First-principles data

formula & space group & case & method & result \\
\hline
Ba2AuP2 & C2/m & - & r2SCAN+rVV10 & EFG V$_{zz}$ (Au) 51.9 ×10²¹ V/m²; quadrupole asymmetry parameter for gold 0.20; Au quadrupolar coupling magnitude 687 MHz; frequency of the uppermost Au NQR line 346 MHz \\
Ba2GeIr3O12 & R-3m & 193Ir Mössbauer spectrum & r²SCAN & Ir Mössbauer ΔE$_{Q}$ -3.78 mm/s; EFG V$_{zz}$ (Ir) -24.5 ×10²¹ V/m²; quadrupole asymmetry parameter for iridium 0.12 \\